Formula, Symmetry, System, Theory, Remark, Overall reaction energy per atom removed [eV]
bulk NiCl2, R-3m, etch reaction NiCl2(s) + 2 PEt3(g) → NiCl2(PEt3)2(g), r²SCAN+rVV10, another spin state is close in energy, -0.92
(0001) surface of LaF3, -, "reaction La* + 3 F* + SiBr4(g) → La vacancy + LaF2Br(g) + SiFBr3(g) at a top La atom (originally bonded to 9 F), 1.33 nm^2 surface supercell", RPBE//r²SCAN+rVV10, r2SCAN+rVV10 missed its lab check on which materials etch, 2.58